Calculated properties

We ran GGA-PBEsol on Pb<sub>In</sub> (site 2 of 5) in In<sub>5</sub>GaP<sub>4</sub>Sb<sub>2</sub> (space group Cm) (sublattice concentration 1/15) and found that its substitutional energy is 1.22 eV.
When Al<sub>Ga</sub> (12-fold site) in UIrGa<sub>5</sub> (space group P4/mmm) (sublattice concentration 1/20) is calculated with CAM-B3LYP (remark: doubtful), the computed widest gap in the density of states around E<sub>F</sub> is 1.331 eV and the computed occupied-unoccupied gap is 1.331 eV.